Computed values

BaSrCaWO6 (space group Cm)
functional: r²SCAN-L
remark: doubtful: the cell and its end members may not have kept one structure
mixing enthalpy with respect to C2/m Ba2CaWO6 and C2/m Sr2CaWO6: 7.484 meV/atom

Ca2AgCd (space group Fm-3m)
functional: HSE06 hybrid DFT
computed band gap: 0.0 eV